DFT results

According to DFT (PBEsol), Fe4Co3Mn [Im-3m] has a formation energy of 0.03 eV/atom.